Simulation summary

At the LAK with a full core hole on r2SCAN geometries level, an O atom (neighbours Ga at 1.88 Å (which has 5 O), Zn at 2.00 Å (5 O), In at 2.10 Å (5 O), In at 2.17 Å (5 O)) in non-crystalline InGaZnO4 (sample 1, generated by quenching, no defect introduced, smeared by 1 eV, energy axis anchored to the peak position measured for ZnO) (remark: such values missed their lab check; a learned potential made the glass) shows an onset of the O K-edge absorption (where the cross-section reaches 0.25 Mb) of 532.49 eV, a centroid of the O K-edge absorption (over 528 to 548 eV) of 538.91 eV, a peak energy of the O K-edge absorption (1st of 3 peaks) of 533.7 eV, a peak energy of the O K-edge absorption (2nd of 3 peaks) of 537.5 eV and a peak energy of the O K-edge absorption (3rd of 3 peaks) of 538.9 eV. At the r2SCAN with half a core hole level, an O atom (neighbours In at 2.06 Å (which has 4 O), In at 2.07 Å (5 O), In at 2.17 Å (5 O); 2.08 Å from the defect) at an O vacancy (charge +2; the missing O was bonded to 2 In and 1 Ga; nearest metals In at 2.3 Å, In at 2.4 Å, Ga at 2.6 Å, Zn at 3.4 Å and Ga at 3.5 Å) in amorphous In-Ga-Zn-O (In:Ga:Zn = 3:1:2) (convolved with a 1 eV broadening function, energies calibrated on the observed peak of ZnO) (remark: such values missed their lab check; a learned potential made the glass) shows an onset of the O K-edge absorption (where the cross-section reaches 0.25 Mb) of 530.36 eV, a centroid of the O K-edge absorption (over 528 to 548 eV) of 538.35 eV, a peak energy of the O K-edge absorption (1st of 3 peaks) of 533.4 eV, a peak energy of the O K-edge absorption (2nd of 3 peaks) of 536.0 eV and a peak energy of the O K-edge absorption (3rd of 3 peaks) of 540.7 eV. According to LAK with a full core hole on r2SCAN geometries, an O atom (neighbours Ga at 1.92 Å (which has 5 O), In at 2.08 Å (6 O), In at 2.11 Å (6 O)) in amorphous In-Ga-Zn-O (In:Ga:Zn = 2:1:1) (sample 4, generated by quenching, no defect introduced, smeared by 1 eV, energy axis anchored to the peak position measured for ZnO) (remark: such values missed their lab check; a learned potential made the glass) has an onset of the O K-edge absorption (where the cross-section reaches 0.25 Mb) of 531.34 eV, a centroid of the O K-edge absorption (over 528 to 548 eV) of 538.78 eV, a peak energy of the O K-edge absorption (1st of 4 peaks) of 533.4 eV, a peak energy of the O K-edge absorption (2nd of 4 peaks) of 538.6 eV, a peak energy of the O K-edge absorption (3rd of 4 peaks) of 540.2 eV and a peak energy of the O K-edge absorption (4th of 4 peaks) of 544.8 eV. At the r2SCAN with half a core hole level, an O atom (of a hydroxyl; neighbours In at 2.12 Å (which has 6 O), In at 2.20 Å (6 O), In at 2.38 Å (6 O); H at 0.984 Å; 0.98 Å from the defect) at interstitial H (charge +1; as a hydroxyl; nearest metals In at 2.7 Å, In at 2.7 Å, In at 2.8 Å, In at 3.0 Å and In at 3.1 Å) in amorphous In-Ga-Zn-O (In:Ga:Zn = 4:1:1) (convolved with a 1 eV broadening function, energies calibrated on the observed peak of ZnO) (remark: such values missed their lab check; a learned potential made the glass; the structure isn't a minimum in HSE06; includes a lasting rearrangement of the glass) shows an onset of the O K-edge absorption (where the cross-section reaches 0.25 Mb) of 533.17 eV, a centroid of the O K-edge absorption (over 528 to 548 eV) of 540.08 eV, a peak energy of the O K-edge absorption (1st of 3 peaks) of 534.9 eV, a peak energy of the O K-edge absorption (2nd of 3 peaks) of 539.3 eV and a peak energy of the O K-edge absorption (3rd of 3 peaks) of 544.9 eV. At the LAK with a full core hole on r2SCAN geometries level, an O atom (neighbours Ga at 1.92 Å (which has 4 O), Zn at 1.99 Å (4 O), Ga at 2.06 Å (3 O), In at 2.39 Å (6 O); 3.6 Å from the defect) at an O vacancy (charge 0; the missing O was bonded to 3 Ga; nearest metals Ga at 1.6 Å, Ga at 1.8 Å, Ga at 2.4 Å, Zn at 2.7 Å and Ga at 3.5 Å) in amorphous In-Ga-Zn-O (In:Ga:Zn = 1:2:1) (convolved with a 1 eV broadening function, energies calibrated on the observed peak of ZnO) (remark: such values missed their lab check; a learned potential made the glass) shows an onset of the O K-edge absorption (where the cross-section reaches 0.25 Mb) of 532.66 eV, a centroid of the O K-edge absorption (over 528 to 548 eV) of 537.98 eV, a peak energy of the O K-edge absorption (1st of 2 peaks) of 534.3 eV and a peak energy of the O K-edge absorption (2nd of 2 peaks) of 537.4 eV. According to LAK with a full core hole on r2SCAN geometries, an O atom (of a hydroxyl; neighbours Ga at 1.92 Å (which has 4 O), Zn at 2.04 Å (4 O), In at 2.47 Å (6 O); H at 1.002 Å; 1.0 Å from the defect) at interstitial H (charge +1; as a hydroxyl; nearest metals Zn at 2.2 Å, Ga at 2.4 Å, In at 2.5 Å, In at 2.8 Å and In at 2.9 Å) in amorphous In-Ga-Zn oxide (In:Ga:Zn = 5:1:3) (1 eV broadening, energy scale calibrated to ZnO's measured peak) (remark: such values missed their lab check; a learned potential made the glass) has an onset of the O K-edge absorption (where the cross-section reaches 0.25 Mb) of 533.94 eV, a centroid of the O K-edge absorption (over 528 to 548 eV) of 539.54 eV and a peak energy of the O K-edge absorption (the only peak) of 537.8 eV. According to LAK with a full core hole on r2SCAN geometries, an O atom (neighbours Ga at 1.84 Å (which has 4 O), Zn at 1.94 Å (5 O), Zn at 2.31 Å (5 O), In at 2.34 Å (6 O)) in amorphous In-Ga-Zn-O (In:Ga:Zn = 1:3:6) (sample 1, generated by quenching, no defect introduced, smeared by 1 eV, energy axis anchored to the peak position measured for ZnO) (remark: such values missed their lab check; a learned potential made the glass) has an onset of the O K-edge absorption (where the cross-section reaches 0.25 Mb) of 531.75 eV, a centroid of the O K-edge absorption (over 528 to 548 eV) of 538.51 eV, a peak energy of the O K-edge absorption (1st of 5 peaks) of 533.4 eV, a peak energy of the O K-edge absorption (2nd of 5 peaks) of 535.1 eV, a peak energy of the O K-edge absorption (3rd of 5 peaks) of 537.2 eV and a peak energy of the O K-edge absorption (4th of 5 peaks) of 539.3 eV.